Computed values

ScGaAl2O6 (space group R32, No. 155), 25% unlike-species pairs, R32 ordering by PBEsol → ΔEf -2.92 eV per atom
Lu2ScNb (space group Pmm2, No. 25) by LAK (remark: doubtful: it includes the strain energy of another functional's geometry) → ΔEf 0.24 eV per atom